At the MS1 level, orthorhombic NbPd$_3$Au$_5$ (Imm2, orthorhombic) (remark: doubtful: it includes the strain energy of another functional's geometry) shows a ΔE$_{mix}$ vs. I4/mmm NbPd$_8$ and I4/mmm NbAu$_8$ of -72.48 meV per atom.